Simulation summary

When the (101) surface of Mn3Co4Ge in I4/mmm (ending in half a plane of Co over Ge and, on the other side, ending in half a plane of Co over Mn, Co, Mn, Co and Mn) is calculated with r2SCAN, the mean surface energy is 2.43 J/m² and the mean tensile surface stress averaged over directions is 0.0 N/m.